Calculated properties

hexagonal La2O3 (P-3m1), substitutional Y impurity at the La site complexed with a substitutional Al impurity at the La site, charge +1, spin 1/2, about C1 symmetry, nucleus: La with 7 O at 2.33 to 3.17 Å, 3.17 Å from the atom with the most spin; HSE06 hybrid DFT (remark: a lower, rearranged state exists; the isotropic part lacks core polarization); ¹³⁹La A-tensor principal component (smallest in magnitude): -4.39 MHz; principal ¹³⁹La hyperfine coupling of second-largest magnitude: -10.4 MHz; principal ¹³⁹La hyperfine coupling of largest magnitude: -10.5 MHz